{"compound": "PbFeGe3O7(OH)2·H2O", "space_group": "P21/m", "method": "r2SCAN+U", "volume per atom [Å3/atom]": 10.6}
{"compound": "WNaO3", "space_group": "Pm-3m", "method": "PBEsol, harmonic", "lowest Γ-point optical phonon frequency (PBEsol, negative if imaginary) [cm⁻¹]": 112, "highest Γ-point phonon frequency without LO-TO splitting (PBEsol) [cm⁻¹]": 676, "min ωph(q) over cell-doubling q (PBEsol, < 0 if imaginary) [cm⁻¹]": -57, "most negative imaginary-mode wavenumber calculated with the PBEsol functional (0 if none) [cm⁻¹]": -57, "PBEsol highest phonon frequency ω_max [cm⁻¹]": 894, "octahedral tilt mode frequency (PBEsol, negative if imaginary) [cm⁻¹]": -33}
{"compound": "CaSr4BaO6", "space_group": "P3m1", "method": "DFT (r2SCAN)", "electron effective mass m* [m₀]": 0.80}
{"compound": "double perovskite InAgCs2F6", "method": "DFT (r2SCAN)", "volume per atom [Å3/atom]": 18.6}
{"compound": "Te2Cl", "space_group": "C2/m", "method": "r2SCAN+D4", "calculated band gap [eV]": 0.82}
{"compound": "WNSCl", "space_group": "C2", "method": "hybrid DFT (HSE06)", "calculated minimum direct band gap [eV]": 0.45}
{"compound": "AlNi2Si", "space_group": "P63/mmc", "method": "DFT (r2SCAN)", "ρ_calc [g cm⁻³]": 5.97, "ΔE vs. competing phases [meV/atom]": -6, "cohesion energy [eV per atom]": 4.98, "N(EF) [per eV per atom]": 0.27}
{"compound": "TlRbO2", "space_group": "R-3m", "method": "hybrid DFT (HSE06)", "high-frequency dielectric constant ε∞": 4.30, "lowest optical phonon frequency ω_opt(Γ) [cm⁻¹]": 69, "highest Γ-point phonon frequency including LO–TO splitting [cm⁻¹]": 449}
{"compound": "ReAgO2F4", "space_group": "P-421m", "method": "r2SCAN+rVV10", "net spin moment [μB per atom]": 0.00}
{"compound": "YPtGe", "space_group": "Pnma", "method": "DFT (r2SCAN)", "volume per atom [Å3/atom]": 19.4}
{"compound": "BiLiO2", "space_group": "Ibam", "method": "r2SCAN, averaged at 300 K", "average hole effective mass [m₀]": 1.47}
{"compound": "MoWTl2O8", "space_group": "P3", "method": "DD-r2SCANH with spin-orbit coupling", "Eg^dir − Eg (DD-r2SCANH) [eV]": 0.16}
{"compound": "ZnAuMn3", "space_group": "I4mm", "method": "DFT (r2SCAN)", "volume per atom [Å3/atom]": 15.1}
{"compound": "Th2BeAlSi2", "space_group": "Imm2", "method": "DFT (PBEsol)", "electrical resistivity of a square nanowire 8 nm wide at room temperature [micro-ohm cm]": 31.9}
{"compound": "Mo5Ge3C", "space_group": "P63/mcm", "method": "DFT (r2SCAN)", "volume per atom [Å3/atom]": 14.0}
{"compound": "SrSbF", "space_group": "P4/nmm", "method": "r2SCAN, from the optical spectrum", "ħω_p (Drude) [eV]": 5.83}
{"compound": "NiSc", "space_group": "Pm-3m", "method": "DFT (r2SCAN)", "room-temperature resistivity [micro-ohm cm]": 8.3}
{"compound": "AlGeO4B", "space_group": "Pnma", "system": "compare: mixture", "method": "DFT (PBEsol)", "PBEsol equilibrium volume [Å3/atom]": 10.99, "PBEsol formation enthalpy ΔHf at 0 K [eV per atom]": -2.357}
{"compound": "Li4CN2F2", "space_group": "Pmna", "method": "a learned potential, on a structure that the potential relaxed and DFT didn't", "volume after relaxation with a machine-learning interatomic potential instead of DFT [Å3/atom]": 10.27, "MLIP formation energy (MLIP-relaxed structure, no DFT relaxation) [eV per atom]": -1.775, "machine-learned force field energy above the hull of competing phases (MLFF-optimised geometry, not optimised by DFT) [meV/atom]": 52}
{"compound": "CaLi2Te2", "space_group": "P-3m1", "method": "DFT (r2SCAN)", "ρ_calc [g cm⁻³]": 3.84, "ΔE vs. competing phases [meV/atom]": 1, "cohesion energy [eV per atom]": 3.44}
{"compound": "HgTl2SiS4", "space_group": "I-42m", "method": "hybrid DFT (HSE06)", "calculated minimum direct band gap [eV]": 1.83, "calculated band gap including spin-orbit coupling [eV]": 1.56, "ρ_calc [g cm⁻³]": 6.27, "ΔE vs. competing phases [meV/atom]": 41}
{"compound": "SnSr2S4", "space_group": "Ama2", "method": "DD-RSH-CAM with spin-orbit coupling", "calculated Eg^dir − Eg (DD-RSH-CAM) [eV]": 0.00}
{"compound": "SrN6", "space_group": "I4/mmm", "method": "DFT (r2SCAN)", "enthalpy of formation [eV per atom]": -0.18, "expt.": "SrN6 (Fddd): formation enthalpy 7.2 kJ/mol (298 K)"}
{"compound": "thortveitite-type In2Ge2O7", "space_group": "C2/m", "method": "a calculation of effective masses (r2SCAN on HSE06's structure, without spin-orbit coupling)", "average hole effective mass [m₀]": 3.30, "DOS effective mass of electrons mde [m₀]": 0.27, "smallest principal value of the conduction-band effective mass tensor [m₀]": 0.26, "heaviest principal electron mass [m₀]": 0.29, "energy separation to the next conduction band at the CBM [eV]": 4.61, "density of states effective mass of holes mdh [m₀]": 5.38}
{"compound": "HgCdC2O6", "space_group": "P2", "method": "DFT (r2SCAN)", "enthalpy of formation [eV per atom]": -1.24}
{"compound": "cubic NbC", "method": "DFT (r2SCAN)", "r2SCAN square-wire resistivity ρ (w = 8 nm, T = 300 K) [micro-ohm cm]": 28.3}
{"compound": "PdCaNaH6", "space_group": "F-43m", "method": "anisotropic Eliashberg theory in PBEsol", "superconducting transition temperature from anisotropic Eliashberg theory [K]": 3.7}
{"compound": "Ga2Cu2Ca", "space_group": "I4/mmm", "system": "wavelength: 633, thickness: 10", "method": "PBEsol, from the optical spectrum", "ħω_p (Drude) [eV]": 6.72}
{"compound": "rock-salt LaP", "space_group": "Fm-3m", "method": "r2SCAN+rVV10", "enthalpy of formation [eV per atom]": -1.82, "expt.": "formation enthalpy -72.2 kcal/mol (NaCl type)"}
{"compound": "ZnK2O2", "space_group": "I4/mmm", "system": "temperature: 300", "method": "DFT (r2SCAN)", "lattice thermal conductivity along the most conductive direction at room temperature (BTE, r2SCAN) [W/(m·K)]": 4.54, "lattice thermal conductivity along the least conductive direction at room temperature (BTE, r2SCAN) [W/(m·K)]": 3.08, "max-to-min anisotropy ratio of the phonon thermal conductivity at room temperature from r²SCAN BTE calculations": 1.47, "mean κ_lat at room temperature with no phonon–isotope scattering (r2SCAN phonon BTE) [W/(m·K)]": 3.62, "average phonon linewidth-to-frequency ratio at room temperature from the Boltzmann transport equation with r2SCAN [%]": 4.1, "mean free path above which phonons carry half of the heat at room temperature (Boltzmann transport, r²SCAN) [nm]": 12.2}
{"compound": "Mo2Nb2O11", "space_group": "C2/m", "method": "r2SCAN+D4", "calculated band gap [eV]": 2.15}
{"compound": "AuPd2K3H7", "space_group": "Pmmm", "system": "compare: mixture", "method": "BEEF-vdW", "BEEF-vdW formation energy [eV per atom]": -0.154, "BEEF-vdW ensemble standard deviation of the formation energy [eV per atom]": 0.107, "ensemble uncertainty of the reaction energy for formation from the competing phases [meV/atom]": 43, "share of ensemble functionals that energetically favor it over the mixture of competing phases [%]": 7}